Computed values

Crystal	Space group	Functional	Relative change in cell volume on going from DFT to auxiliary-field QMC [%]
Ca3SbP	Pm-3m, #221	AFQMC on the volume (against r2SCAN+rVV10)	0.8
NaMgF3	Cmcm	AFQMC on the volume (against r2SCAN)	0.6
Tl3AlF6	R-3	AFQMC on the volume (against r2SCAN+rVV10)	4.1
BaTe2	I4/mcm	AFQMC on the volume (against r2SCAN+rVV10)	-0.3
KBa2IO6	Fm-3m, #225	AFQMC on the volume (against r2SCAN)	-1.8
MgBe2P2	P-3m1, #164	AFQMC on the volume (against r2SCAN)	-0.2
AlB4O6N	P6_3mc, #186	AFQMC on the volume (against r2SCAN)	0.0
KLiTe	P4/nmm, #129	AFQMC on the volume (against r2SCAN+rVV10)	0.0